B19 WIr [Pmma] by DFT-r2SCAN => elastic shear modulus 195 GPa, Young's modulus of elasticity 496 GPa
rubidium calcium chloride (Rb4CaCl6) [R-3c] by r²SCAN+rVV10 => elastic shear modulus 11 GPa, Young's modulus of elasticity 27 GPa